Simulation summary

With r2SCAN+rVV10, we obtain for the reaction BH3(g) → BH2* + H* (dissociative adsorption) at the two atoms of one dimer (bare Ge and bare Ge) on clean, 2×1-reconstructed three-layer Ge film on Si(001) (lateral cell area of 2.36 nm²) a length of the new B-Ge bond in the product of 1.98 Å and a length of the new H-Ge bond in the product of 1.55 Å.

Calculations on the reaction BH3(g) + H* → BH2* + H2(g) (exchange with a surface group; the two bonds swap partners) at a surface Ge atom on H-terminated Ge(111) (lateral cell area of 1.25 nm²) with r2SCAN+rVV10 yield a length of the new B-Ge bond in the product of 2.02 Å.